crystal & space group & case & theory & acceptor ionization energy (−/0) [eV] & (−/0) acceptor level below the conduction band [eV] \\
\hline
ZrSnS3 & Pnma & N on the S site (N_S), on the 4c site with fractional coordinates (0.01, 0.25, 0.89) & r2SCAN+rVV10 with HSE06 band edges & 0.02 & 1.51 \\